NbPt2 in Immm / r2SCAN / DOS near EF (about ±0.2 eV): 0.523 states/eV per atom / mean Fermi velocity ⟨vF⟩: 6.428 10⁵ m/s / isotropic shear modulus μ (Hill approximation): 114.4 GPa / VRH-averaged elastic modulus E: 299.7 GPa / Poisson's ratio (Voigt–Reuss–Hill average): 0.310 / longitudinal wave speed cL in a polycrystal: 4.959 km s⁻¹
orthorhombic MoRu2Co in Pmm2, orthorhombic / PBEsol / volume per atom: 13 Å^3/atom
rhombohedral PbHg2ZnTe4 in R3m, rhombohedral / LDA / formation enthalpy: -0.1 eV per atom
rhombohedral RbPdF6 in R-3m, rhombohedral / LDA / volume per atom: 14 Å^3/atom